Computed values

We ran r2SCAN+rVV10//rev-vdW-DF2 on the bond-breaking step RuO$_{4}$* → RuO$_{3}$* + O* on oxygen-precovered ruthenium (0001), 9.8 O nm⁻² (surface cell area 1.02 nm²) (remark: this method puts whole depositions too far uphill) and found that its surface reaction energy ΔE, each adsorbate in its own cell is -1.12 eV.